Calculated properties

(10-1) LaAlBr6 surface (P-1, no. 2) by r²SCAN (remark: perhaps lowered by a distortion) → specific surface energy 0.09 J m-2
(123) Ni5Be4Si2 surface (Immm, no. 71), treated as non-magnetic by LDA → specific surface energy 2.22 J m-2